Computed values

CsPbBr3 [Amm2], +2.4% uniaxial strain along [010] | LDA | electron effective mass m*: 0.21 mₑ
Al4P3As [R3m] | PBEsol (remark: doubtful: it includes the strain energy of another functional's geometry) | E_form: -0.53 eV per atom
Na4RuIrO6 [C2], [100] axis strained by +1.5%, remaining dimensions unchanged | PBEsol | mean nearest-neighbor separation: 2.108 Å | minimum first-shell distance around Ir: 2.050 Å | longest Ir bond length in the first coordination shell: 2.059 Å
Mn2Ni3Zn [P4/mmm] | PBEsol | density: 8.324 g cm⁻³ | mean nearest-neighbor separation: 2.470 Å | unit cell dimension a: 2.859 Å | unit cell dimension c: 17.15 Å | average Mn-site bond length (12 nearest neighbors): 2.603 Å
In4BrClI2 [Cm], at 1 GPa | r2SCAN | atomic volume: 32.9 Å³/atom
InGaAsSb [Pmm2], -0.75% biaxial strain in the (010) plane | r2SCAN | atomic volume: 28.4 Å³/atom
LaYO3 [P3m1] | PET-OMAD-S+D3(BJ) (machine-learned potential) | lowest zone-center optical phonon frequency (negative if imaginary): 144.8 cm⁻¹
LaYSc2O6 [P3m1] | MACE-MPA-0 (machine-learned potential) | elastic stiffness constant C11: 182.8 GPa | elastic stiffness constant C12: 162.6 GPa | elastic stiffness constant C13: 99.12 GPa | elastic stiffness constant C33: 177.8 GPa | elastic stiffness constant C44: 69.32 GPa
CdSnSeTe [R3m] | PBE | atomic volume: 28.2 Å³/atom
HfVH3 [Cmcm] | PBE | net magnetization: 0.12 μB per atom
CrZn13 [C2/m] | SevenNet-l3i5 (machine-learned potential) | polycrystalline shear modulus in the Voigt-Reuss-Hill approximation: 21.08 GPa | E_Hill: 58.12 GPa | νH: 0.379 | polycrystalline longitudinal elastic wave velocity vl: 3.878 km s⁻¹ | vt (polycrystal): 1.715 km s⁻¹ | Debye characteristic temperature from elastic data: 234.1 K
Mn2HgSn [Pmmm], +4.5% biaxial strain in the (100) plane | PBE | unit cell dimension a: 2.993 Å | b-axis length: 3.945 Å | unit cell dimension c: 6.404 Å | density: 9.425 g cm⁻³ | mean nearest-neighbor separation: 2.943 Å | minimum first-shell distance around Sn: 2.937 Å
BiSbTe3, sheet | HSE06 (remark: doubtful) | calculated direct band gap: 1.475 eV
spinel Co3S4, (001) biaxial strain, ε = +1.5% | PBEsol | calculated Eg: 0.00 eV
bcc Au | LDA | density of states N(E) averaged over approximately EF ± 0.2 eV: 0.279 states/eV per atom | Fermi velocity averaged over the Fermi surface: 14.13 10⁵ m/s | elastic stiffness constant C11: 183.2 GPa | elastic stiffness constant C12: 194.6 GPa | elastic stiffness constant C44: 77.67 GPa
TaVCN [Pmm2], -0.75% axial strain in the [100] direction | r2SCAN | density of states N(E) averaged over approximately EF ± 0.2 eV: 0.637 states/eV per atom | total energy per atom referenced to zero strain: 1.395 meV/atom | stress along the uniaxial loading direction (positive for tension): -5.919 GPa
CuPt-ordered GaAlAs2, +1.5% axial strain in the [0001] direction | PET-OMat-S+D3(BJ) (machine-learned potential) | atomic volume: 23.1 Å³/atom
In3AlN4 [Pm] | r2SCAN+SOC | calculated Eg: 0.73 eV
InI [Cmcm] | MACE-MPA-0 (machine-learned potential) | lowest zone-center optical phonon frequency (negative if imaginary): 21.36 cm⁻¹
HfMoN2 [P-6m2], -3% biaxial strain in the (0001) plane | PBE | calculated Eg: 0.00 eV
Al5P3As2 [R3m], lattice fixed to that of Ga5P3As2 | PBEsol | calculated Eg: 1.11 eV
Fe6CoPt [P4/mmm], -2% axial strain in the [110] direction | PBE | ⟨ε⊥⟩: 0.749 %
NbReTe4 [P-6m2] | rev-vdW-DF2 | atomic volume: 25.9 Å³/atom
CSi7 [Cm] | GFN1-xTB (tight binding) | density of states N(E) averaged over approximately EF ± 0.2 eV: 0.036 states/eV per atom